DFT results

1. Ru4PtNi in Pm, #6, Amm2 order: HSE theoretical VBM–CBM gap 0.00 eV